Computed values

A pair made of an interstitial H atom and an interstitial H atom in wurtzite BeO (charge 0, C3v symmetry) was studied in RPBE at r2SCAN's lattice, where its H–H bond length at the defect equals 0.713 angstrom.